Sn2Se3Te in P3m1, no. 156 | rev-vdW-DF2 | min. optical phonon freq. at Γ (imag. as negative) 23.61 cm-1
B1 GaN, -1% (111) biaxial strain | PET-OMat-S+D3(BJ) (machine-learned potential) | min. optical phonon freq. at Γ (imag. as negative) 254.4 cm-1
Cd7Se5Te2 in R-3m | r²SCAN | min. optical phonon freq. at Γ (imag. as negative) 24.46 cm-1
IrCuAl2 in P-6m2, no. 187 | HSE06 | min. optical phonon freq. at Γ (imag. as negative) 83.05 cm-1
CaLi2InS4 in I-42m, no. 121 | PET-MAD-S 1.6 (machine-learned potential) | min. optical phonon freq. at Γ (imag. as negative) 105.7 cm-1
SrRhSi in P4/nmm | PBEsol | min. optical phonon freq. at Γ (imag. as negative) 96.26 cm-1
CsBaBr3 in Pnma, on the lattice of CsPbBr3 | PBEsol | min. optical phonon freq. at Γ (imag. as negative) 11.96 cm-1
wurtzite-kesterite Cu2ZnSiS4 | PBEsol | min. optical phonon freq. at Γ (imag. as negative) 67.74 cm-1